DFT results

Crystal	Symmetry	Case	Theory	Result
Pd2NiZn	Fm-3m	Au substituting for Pd, 1 in 16	r2SCAN	mean dopant–neighbour distance over the 8 closest atoms 2.621 angstrom
Ni5Mo	F-43m	W_Mo defect, 1 in 4	PBEsol	density of states N(E) averaged over approximately EF ± 0.4 eV 0.954 states/eV per atom